{"formula": "NaSr₂SiCl", "sg": "No. 99", "xc": "PBEsol", "lowest q = 0 optical phonon frequency ν_opt (minus sign if imaginary) [cm-1]": 14.61}
{"formula": "aluminium diboride", "sg": "No. 191", "case": "+1.5% (101̄0) biaxial strain", "xc": "PBEsol", "lowest q = 0 optical phonon frequency ν_opt (minus sign if imaginary) [cm-1]": 267.2}
{"formula": "BaFCl", "sg": "No. 129", "case": "in the PbFCl lattice", "xc": "vdW-DF2", "lowest q = 0 optical phonon frequency ν_opt (minus sign if imaginary) [cm-1]": 79.73}
{"formula": "CZGeSe", "sg": "No. 82", "xc": "PET-OMat-S+D3(BJ) (machine-learned potential)", "lowest q = 0 optical phonon frequency ν_opt (minus sign if imaginary) [cm-1]": 53.77}